Crystal & Space group & System & Method & Remark & Result \\
\hline
sapphire (Al$_{2}$O$_{3}$) & - & carbon-on-oxygen substitution next to the hydrogen interstitial, ground-state structure at each charge state q & HSE06 & not checked against measurements & E$_{f}$(strained) − E$_{f}$(unstrained) for q = -1 at E$_{F}$ = E$_{VBM}$, hydrostatic ΔV/V$_{0}$ = -1.5% 196 meV; E$_{f}$(strained) − E$_{f}$(unstrained) for q = -1 at E$_{F}$ = E$_{VBM}$, hydrostatic ΔV/V$_{0}$ = +1.5% -194 meV; E$_{form}$(ε$_{biax}$ = -2%) − E$_{form}$(ε$_{biax}$ = 0), (001) plane, q = -1, E$_{F}$ = E$_{V}$ 321 meV; E$_{form}$(ε$_{biax}$ = +2%) − E$_{form}$(ε$_{biax}$ = 0), (001) plane, q = -1, E$_{F}$ = E$_{V}$ -531 meV; E$_{form}$(ε = -1%) − E$_{form}$(ε = 0), uniaxial σ ∥ [100], q = -1, E$_{F}$ = E$_{V}$, lowest-energy orientation 49 meV; E$_{form}$(ε = +1%) − E$_{form}$(ε = 0), uniaxial σ ∥ [100], q = -1, E$_{F}$ = E$_{V}$, lowest-energy orientation -99 meV \\
CNH* dissociation into NH* and C* on the Si-terminated IrSi(011) surface (lattice parameters b < a < c) & - & - & harmonic transition-state theory on r2SCAN+rVV10//rev-vdW-DF2 & the same calculation in rev-vdW-DF2 missed its lab check on barriers & log10 of the forward rate coefficient in s⁻¹ at 200 °C -11.0; log10 of the forward rate coefficient in s⁻¹ at 300 °C -6.8; log10 of the forward rate coefficient in s⁻¹ at 400 °C -3.8; 300 °C reverse rate constant per site at unit coverages, log10(k/s⁻¹) 5.7 \\
an isolated pair of neutral Te and Os atoms & - & lowest electronic state found, classical scattering by the repulsive part of the potential, by centre-of-mass energy & scalar-relativistic Hartree-Fock & not checked against measurements & momentum transfer cross-section σ$_{mt}$ at a collision energy of 100 eV 5.87 Å²; momentum transfer cross-section σ$_{mt}$ at a collision energy of 300 eV 3.80 Å²; momentum transfer cross-section σ$_{mt}$ at a collision energy of 1000 eV 2.17 Å²; momentum transfer cross-section σ$_{mt}$ at a collision energy of 3000 eV 1.22 Å² \\
AlCl adsorbate on Ni(111) & - & - & detailed balance with unit sticking on optB88-vdW//rev-vdW-DF2 & the same calculation in rev-vdW-DF2 missed its lab check on binding energies & base-10 logarithm of the desorption rate constant in s⁻¹ at 200 °C -14.5; base-10 logarithm of the desorption rate constant in s⁻¹ at 300 °C -9.3; base-10 logarithm of the desorption rate constant in s⁻¹ at 400 °C -5.7 \\
vacancy of Se beside a vacancy of Se across the layer in free-standing monolayer 2H-MoSe2 & - & - & rev-vdW-DF2 & not checked against measurements & binding energy (neutral defects, energy cost of separating the pair) 0.36 eV \\
amorphous Ga$_{2}$O$_{3}$ & - & O atom (neighbours Ga at 1.87 Å (which has 4 O), Ga at 1.88 Å (4 O), Ga at 1.92 Å (4 O); 3.11 Å from the defect) at an O vacancy holding one H (charge +1; as H on metal; the missing O was bonded to 3 Ga; nearest metals Ga at 1.9 Å, Ga at 2.2 Å, Ga at 2.3 Å, Ga at 3.3 Å and Ga at 3.7 Å) & r2SCAN & not checked against measurements; a learned potential made the glass; without the cell's charged background, about 0.2 eV higher per unit of positive charge; with the core hole its sign may differ & initial-state ΔBE(O 1s) vs. the O mean in the defect-free film 0.82 eV; O 1s BE shift (initial state only, same atom, defective minus pristine) 0.63 eV \\
GaAs & F-43m & ordered alloy with C on 1 of 8 As sites, neutral Ga8As7C cell of symmetry F-43m, in tension along [111], other stresses relaxed & r2SCAN & - & true tensile stress at 13.1% strain 12.0 GPa; true tensile stress at 13.8% strain 12.0 GPa; true tensile stress at 14.4% strain 11.8 GPa; true tensile stress at 15% strain 11.6 GPa \\
porous organosilicate glass (SiCOH) with a CH3:Si ratio of 2:3 (Si$_{27}$C$_{18}$O$_{45}$H$_{54}$ model) & - & reaction Si-O + H2O → Si-OH + H-O of one molecule with one Si-O bond, one bond chosen as representative, 1.63 Å long, coordination 3 O + 1 C at the attacked Si and 2 Si at the leaving O, angle at that O 134° & PBE0-D3(BJ) on r2SCAN+rVV10 geometries & not checked against measurements; the glass is a bond-switching model & pre-reaction complex (PRC) formation energy from the free gas molecule and the empty glass host -0.35 eV \\
the aqueous equilibrium [Co(H2O)6]³⁺ + C3H3N2⁻ ⇌ [Co(C3H4N2)(OH)(H2O)4]²⁺ + H2O & - & ligand, in any protonation state: pyrazole & r2SCAN-D4/SMD//B3LYP-D4 with no outer waters & the same calculation in ωB97M-V/SMD missed its lab check; the method's mean absolute error on like measurements is 8.8 log units & common logarithm of the equilibrium binding constant at 25 °C 34.3 \\
Ir & Fm$\bar{3}$m, No. 225 & tensile loading in the [100] direction, uniaxial stress state & RPBE & the same calculation in r2SCAN missed its lab check; in r2SCAN an instability sets in before the peak & ideal tensile strength (first maximum of the true stress) 45.2 GPa \\
H-type WSe$_{2}$/MoSe$_{2}$ heterobilayer with AbA/CbC stacking (bottom/top) & - & stacking written from the bottom layer up, anion sites capitalized, lattice mismatch fully accommodated by strain, field-effect doping with two symmetric gates, 300 K electronic temperature, no relaxation upon doping & rev-vdW-DF2 with spin-orbit coupling & not checked against measurements; rough if the carriers fill a light pocket & Fermi level (VBM set to zero) when doped with 3×10¹³ holes per square centimetre -110 meV; Fermi level (VBM set to zero) when doped with 1×10¹³ holes per square centimetre -52 meV; Fermi level (VBM set to zero) when doped with 0.3×10¹³ holes per square centimetre -1 meV; Fermi level relative to the conduction band minimum at an electron density of 0.3×10¹³ cm⁻² -61 meV; Fermi level relative to the conduction band minimum at an electron density of 1×10¹³ cm⁻² -26 meV; Fermi level relative to the conduction band minimum at an electron density of 3×10¹³ cm⁻² 12 meV \\
α-cristobalite SiO$_{2}$(101) with single silanols (one OH per surface Si) at 4.9 per nm² & - & reaction O-HfI3* + NH3 → O-HfI2(NH2)* + HI (co-reactant's ligand exchange; following O-H* + HfI4 → O-HfI3* + HI; the grafted Hf is bonded to one O and one OH of the surface), 1.63 nm² supercell & ωB97M-V//r2SCAN+rVV10 & r2SCAN+rVV10 missed its lab check on barriers; a lower path may exist & activation barrier from the adsorbed state 2.07 eV; transition state energy with respect to the isolated reactants 0.82 eV; reverse barrier height with respect to the products in their adsorbed state 0.44 eV; energetic span δE, max(E$_{j}$ − E$_{i}$) with state j after state i, desorption included 2.09 eV \\